First-principles data

According to r2SCAN shifted to the HSE06 gap, Li10N3I (P-6m2) has a refractive index at 589 nm (across c) of 2.31 and a refractive index at 589 nm (along c) of 2.28.